Calculated properties

- ZnTiAs2S8 (space group C2), sheet, 1 layer: r²SCAN electron affinity 5.51 eV
- BiSbRuFeO6 (space group R3): GGA-PBEsol average volume per atom 12.0 A^3/atom
- rhombohedral Ge1 Si1 Sn2 (space group R3m): GGA-PBEsol average volume per atom 27.7 A^3/atom
- trigonal Nb1 S2 Te2 W1 (space group P3m1): r2SCAN+rVV10 (remark: doubtful: the average over energy may be far from the value at the Fermi level itself, and can even change the other way) electronic density of states near the Fermi level (within about 0.4 eV) 0.434 states/eV per atom
- monoclinic As1 P1 Pd1 (space group Cc), silver dopant on a palladium site (AgPd), 12.5% Ag: LDA theoretical HOMO-LUMO gap 0.000 eV
- monoclinic Hf1 La1 Na1 O6 Zr1 (space group Cm): GGA-PBEsol enthalpy of mixing ΔH_mix from the Imm2 end members NaLaZr2O6 and NaLaHf2O6 0.334 meV atom⁻¹
- orthorhombic Ba1 O6 Pb1 Zr2 (space group Pmm2), fluorine dopant on an oxygen site (FO) (2-fold site), 8.33% F: revPBE theoretical largest gap near EF 2.497 eV, theoretical HOMO-LUMO gap 0.000 eV
- tetragonal Be1 O2 Zn1(1 1 0) (space group I-42d), 7.6 Å film: HSE06@PBE electron affinity 3.34 eV